DFT results

MoOCl₄(ads) on B-precovered Mo(110) with an B areal density of 23.2 × 10^14 cm⁻², 1.12 nm² cell by optB88-vdW//rev-vdW-DF2 (remark: the same calculation in rev-vdW-DF2 missed its lab check on clean surfaces; an adsorbed state may be short-lived; it may split as it lands; it binds differently on the clean surface) → change in adsorption energy relative to the clean surface (positive = weaker binding) 3.86 eV
Ru(C2H5)Cp(CO)2 adsorbed on Ru(10-15) precovered with 8.9 NH per nm², 1.69 nm² cell by rev-vdW-DF2 (remark: this method missed its lab check on clean surfaces; it binds differently on the clean surface) → change in adsorption energy relative to the clean surface (positive = weaker binding) 1.86 eV